a (100)-oriented ordered Cd0.2Zn0.8Te surface (space group I-4m2, tetragonal) (4.4 Å slab) was studied in DFT-PBE, where its ⟨dNN⟩ equals 2.621 angstrom, its slab thickness d between the centres of the outermost atoms equals 2.837 angstrom and its shortest nearest-neighbor distance equals 2.597 angstrom. Within DFT-PBE, the (10-10) surface of WAs (space group P63mc) (5.2 Å film) is found to have a ⟨dNN⟩ of 2.534 angstrom, a slab thickness d between the centres of the outermost atoms of 3.961 angstrom and a shortest nearest-neighbor distance of 2.482 angstrom. a (001)-oriented GeO2 surface (space group I41/amd, tetragonal) (9.1 Å slab) was studied in DFT-PBEsol, where its ⟨dNN⟩ equals 1.887 angstrom, its slab thickness d between the centres of the outermost atoms equals 7.814 angstrom and its shortest nearest-neighbor distance equals 1.868 angstrom. Within DFT-PBE, a (110) thin film of GaAs (t ≈ 10 Å, outermost As atoms replaced with Sb) is found to have a ⟨dNN⟩ of 2.496 angstrom, a vertical distance between the top and bottom atoms of 9.089 angstrom and a substituent–host NN distance in the slab of 2.601 angstrom. a (010)-oriented FeCoAs2 surface (space group Pmn21, orthorhombic) (5.2 Å slab) was studied in DFT-PBEsol (remark: doubtful), where its ⟨dNN⟩ equals 2.296 angstrom, its slab thickness d between the centres of the outermost atoms equals 5.159 angstrom and its shortest nearest-neighbor distance equals 2.281 angstrom. a (10-10)-oriented AgNiSn2 surface (space group P-3m1, trigonal) (14.3 Å slab) was studied in DFT-PBE, where its ⟨dNN⟩ equals 2.626 angstrom, its slab thickness d between the centres of the outermost atoms equals 12.95 angstrom and its shortest nearest-neighbor distance equals 2.564 angstrom. Within PBE+D3(BJ), a 2D form of TaNbO2S2 (space group Cm, monoclinic) (2L) is found to have a ⟨dNN⟩ of 2.186 angstrom, a vertical distance between the top and bottom atoms of 9.133 angstrom and a mean interlayer distance of 5.724 angstrom. Within DFT-PBEsol, a (11-20)-oriented TiSiC2 surface (space group P3m1, trigonal) (9.7 Å slab) is found to have a ⟨dNN⟩ of 1.879 angstrom, a slab thickness d between the centres of the outermost atoms of 8.448 angstrom and a shortest nearest-neighbor distance of 1.792 angstrom. A 2D form of α-GeSe (2L) was studied in rev-vdW-DF2, where its ⟨dNN⟩ equals 2.554 angstrom, its vertical distance between the top and bottom atoms equals 8.121 angstrom and its mean interlayer distance equals 5.545 angstrom. Within DFT-PBE, a (11-20)-oriented MgZnSSe surface (space group P3m1, trigonal) (8.1 Å slab) is found to have a ⟨dNN⟩ of 2.371 angstrom, a slab thickness d between the centres of the outermost atoms of 6.468 angstrom and a shortest nearest-neighbor distance of 2.264 angstrom. a (010)-oriented ordered Sn0.5Si0.5O2 surface (space group Cmmm, orthorhombic) (6.5 Å slab) was studied in DFT-PBE, where its ⟨dNN⟩ equals 1.862 angstrom, its slab thickness d between the centres of the outermost atoms equals 5.848 angstrom and its shortest nearest-neighbor distance equals 1.744 angstrom. a (100)-oriented TaWO4 surface (space group Cmmm, orthorhombic) (14.0 Å slab) was studied in DFT-PBEsol, where its ⟨dNN⟩ equals 1.973 angstrom, its slab thickness d between the centres of the outermost atoms equals 13.58 angstrom and its shortest nearest-neighbor distance equals 1.863 angstrom.